First-principles data

When tetragonal Cu2MgSiTe4 in I-4, tetragonal is calculated with r²SCAN+rVV10, the cell volume per atom is 27.4 A^3/atom.